S1 Se1 Sn2 (space group Amm2, orthorhombic) by rev-vdW-DF2 => E_form -0.5 eV/atom
Sn2Ge2Te5Se3, sheet by DFT-LDA (remark: doubtful: it includes the strain energy of another functional's geometry) => E_form 0.0 eV/atom
delafossite CuInO2 (space group R-3m, rhombohedral) by GGA-PBE => E_form -1.1 eV/atom
Mg1 O2 Zn1 (space group I4_1/amd, tetragonal) by GGA-PBEsol => E_form -2.1 eV/atom